Calculated properties

gaseous PH2(iPr)
functional: PBE0-D3(BJ)
distance from the central P to the ligand H atom: 1.421 Å
distance from the central P to the ligand C atom: 1.862 Å
IAO atomic charge at the P center: 0.15 e
q_Bader(P), central atom: 1.45 e

gaseous PH2(SiH3)
functional: PBE0-D3(BJ)
distance from the central P to the ligand H atom: 1.421 Å
distance from the central P to the ligand Si atom: 2.255 Å
IAO atomic charge at the P center: -0.13 e
q_Bader(P), central atom: 0.43 e

gaseous PH2(OiPr), name: isopropoxyphosphine
functional: ωB97X-D3(BJ)
distance from central P to ligand H: 1.431 Å
distance between P and O: 1.631 Å
∠H–P–H: 92 degrees
H-P-O bond angle (min.): 100 degrees
∠(H–P–O)_max: 102 degrees